* amorphous 1:1:4 indium-gallium-zinc oxide, Zn atom (neighbours O at 1.89, 1.90 and 1.90 Å; nearest metal Zn at 3.01 Å; 2.31 Å from the defect) at an O vacancy (charge +2; the missing O was bonded to 1 In and 3 Zn; nearest metals Zn at 2.0 Å, Zn at 2.3 Å, In at 2.4 Å, Zn at 2.6 Å and Zn at 3.3 Å): DFT-r2SCAN (remark: not checked against measurements; a learned potential made the glass; without the cell's charged background, about 0.2 eV higher per unit of positive charge; with the core hole its sign may differ) Zn 1s XPS binding energy shift (initial-state approximation) referenced to the mean of all Zn sites in the defect-free film 0.91 eV, initial-state ΔBE(Zn 1s) vs. the same atom without the defect 1.18 eV
* anatase titanium dioxide, silver in an interstitial position, optimal growth conditions for doping, Ag at 0 eV on a chemical-potential scale where the pure element is 0: r2SCAN with HSE06 band edges (remark: a lower state may be missing; not checked against measurements) formation energy in the +3 charge state with the Fermi level at the valence band maximum -3.61 eV, formation energy in the +2 charge state with the Fermi level at the valence band maximum -1.93 eV, formation energy in the +1 charge state with the Fermi level at the valence band maximum 0.02 eV, defect formation energy with E$_F$ halfway between the VBM and CBM 1.70 eV
* single hydrogen atom at an oxygen vacancy site in amorphous In-Ga-Zn oxide, cation ratio In:Ga:Zn = 1:1:2, 0 charge state, H–Ga and H–Zn bond lengths 1.55 and 2.01 Å, shortest H···O distance 2.41 Å: DFT-r2SCAN (remark: a learned potential made the glass) QTAIM charge of H -0.37 e
* AlIr [Pm$\bar{3}$m], copper atoms randomly occupying aluminum lattice sites, defect-to-lattice-site ratio 11.8:100, corresponding to 24% of the aluminum positions: LDA on PBEsol geometries DOS at E$_F$ 0.31 states/(eV atom)
* amorphous InGaZnO4, reaction Ga-O + HF → Ga-F + H-O of one molecule with one Ga-O bond, at one 1.91 Å bond picked for a low transition state, with the attacked Ga bonded to 5 O, and the leaving O to 2 Ga and 1 In at angles of 104° and 105° to the bond: PBE0-D3(BJ) on r2SCAN+rVV10 geometries (remark: a learned potential made the glass; the molecule falls apart with no barrier) calculated supercell band gap at Γ in the product state 3.33 eV
* 4H-silicon carbide, lithium atom occupying a carbon lattice site, 4H, [Li_C(k)] = 1×10²⁰ cm⁻³, q = +3, Li atom relaxed off-site, akin to an interstitial–vacancy complex, electron–phonon scattering not included: PBEsol (partly with r2SCAN force constants) + T-matrix and Boltzmann transport (remark: the same calculation in r2SCAN missed its lab check on dopants that give free carriers; the defect's scattering is probably a little low; from a small supercell, whose images affect the defect strongly) mean defect scattering rate of 2 THz phonons 0.81 ns⁻¹, mean defect scattering rate of 3 THz phonons 92 ns⁻¹, mean defect scattering rate of 4 THz phonons 35 ns⁻¹, mean defect scattering rate of 6 THz phonons 150 ns⁻¹, mean defect scattering rate of 8 THz phonons 120 ns⁻¹, mean defect scattering rate of 12 THz phonons 130 ns⁻¹
* Sn$_7$Os$_3$ [Im$\bar{3}$m], cell and coordinates from the r²SCAN meta-GGA: LAK ρ₀λ product (constant mean free path approximation) 24.2 ×10⁻¹⁶ Ω m²
* the gas-phase ion-pair formation e⁻ + Pd(OAc)2 → Pd(OAc)⁺ + OAc⁻ + e⁻: B2GP-PLYP-D3(BJ)//ωB97X-D3(BJ) (remark: not checked against measurements) thermochemical threshold at 0 K 8.78 eV
* amorphous 2:3:1 indium-gallium-zinc oxide, In atom (bonded to 6 O; 3.18 Å from the defect) at an O vacancy holding one H (charge -1; as H on metal; the missing O was bonded to 1 In and 2 Ga; nearest metals Ga at 1.8 Å, Ga at 1.8 Å, In at 2.1 Å, Ga at 3.6 Å and Ga at 3.6 Å): HSE06 on r2SCAN geometries (remark: such values missed their lab check, which had only other elements; a learned potential made the glass; it may ionize in a larger cell; metals trap two of the electrons, and in HSE06 such forms are almost never as stable as charge +1; the sign means little, as η is near 1) ¹¹⁵In quadrupolar coupling constant C_Q 219 MHz
* wurtzite-phase Ga$_{0.75}$Sc$_{0.25}$N in which 2.08% vacancies on the cation sublattice are compensated by 2.08% vacancies on the nitrogen sublattice, fully relaxed Ga$_{35}$Sc$_{12}$N$_{47}$ supercell, one special quasi-random structure: r2SCAN+rVV10 crystallographic density 5.217 g cm⁻³, effective polar phonon wavenumber perpendicular to c 534 cm-1, effective polar phonon frequency along c 466 cm-1
* missing O atom near the interface of amorphous Al$_2$O$_3$ with amorphous In$_3$GaZn$_2$O$_8$, z = 3.3 Å into a-Al$_2$O$_3$ (z = 0 at interface 1), bonding neighbors: 4 Al, E$_F$ = 0 at the a-In$_3$GaZn$_2$O$_8$ VBM, O$_2$ molecules as chemical potential reference: DFT-HSE06 (remark: one site in one model; not converged with the cell's size; a lower structure may be missing; not checked against measurements) defect formation energy E$_f$ for q = +2 -0.81 eV
* Si(110) with H termination away from the reaction site, reaction GeH2(g) → GeH2* (addition to dangling bonds; the Ge atom bridges the two sites) at two bonded surface atoms (bare Si and bare Si), cell cross-section 1.25 nm² parallel to the surface: rev-vdW-DF2//r2SCAN+rVV10 (remark: not checked against measurements) ΔE$_{rxn}$ from the separated reactants to the product -2.46 eV